ScSb3Se4Te2 in P1, neutral Te vacancy (site 1 of 2), 30-atom cell by DD-r2SCANH -> calculated maximum gap around the Fermi energy 0.856 eV, calculated energy gap between occupied and unoccupied states 0.856 eV
Hf3Zn2In(101) in P4/mmm, no. 123, t_film = 11.7 Å by GGA-PBEsol -> electronic density of states near the Fermi level (within about 0.2 eV) 1.051 states/eV per atom
Cd4S3Se in Pmmm by GGA-PBEsol -> formation energy -0.5 eV atom⁻¹
CeCo3B2 in P6/mmm, no. 191 by r²SCAN -> cell parameter a 5.025 Å, length of lattice vector c 2.974 Å [measured: a = 5.057 Å (298 K)]